Calculated properties

Calculations on gaseous SiMe2(NiPr2) (name: (diisopropylamido)dimethylsilicon) with binary-encounter-Bethe (BEB) theory on G0W0 levels//ωB97X-D3(BJ) (remark: not checked against measurements) yield an incident electron energy at maximum ionization cross section of 70 eV.

Calculations on gaseous tBuI (name: tert-butyl iodide) with binary-encounter-Bethe (BEB) theory on G0W0 levels//ωB97X-D3(BJ) (remark: not checked against measurements) yield an incident electron energy at maximum ionization cross section of 65 eV.